Compound & Space group & System & Theory & Remark & Result \\
\hline
CoCl2 & - & 2D sheet, biaxial strain ε_∥ = +3.6% & DFT-LDA & - & largest local magnetic moment (spin contribution) 2.382 μB; E_strained − E_unstrained 14.32 meV atom⁻¹; average in-plane stress (tensile positive) 1.847 N/m \\
ordered W0.5Mo0.5STe & P-6m2 & under an applied pressure of 6 GPa & PBE+D3(BJ) & - & relative volume change -7.968 % \\
CdHgSbF & P-6m2 & with the lattice vectors of CdHgAsF & revTPSS & - & electronic DOS in a window of about ±0.2 eV centered on the Fermi energy 0.143 states/eV per atom \\
ordered Ge0.5Sn0.5HfC & P3m1 & - & DFT (PBEsol) & doubtful: it includes the strain energy of another functional's geometry & formation energy from the elements 0.14 eV/atom \\
TaNbO5 & C2/m & - & DFT (PBE) & - & shortest Nb–X distance (X in the first shell) 1.916 angstrom; maximum distance from Nb to its first-shell neighbors 2.237 angstrom \\
LiFeH4 & Cmmm & - & DFT-LDA & - & electronic DOS in a window of about ±0.2 eV centered on the Fermi energy 0.416 states/eV per atom; spin polarization ratio near the Fermi energy -84.42 %; largest local magnetic moment (spin contribution) 1.424 μB \\
InTe & - & 2D sheet & PBE0@PBE & - & calculated band-gap energy 2.55 eV \\
Si8Ge3C3Sn2 & P3m1 & [0001] axis strained by +2%, remaining dimensions unchanged & DFT (PBE) & - & mean nearest-neighbour (NN) spacing 2.215 angstrom; shortest C–X distance (X in the first shell) 1.895 angstrom; maximum distance from C to its first-shell neighbors 2.252 angstrom \\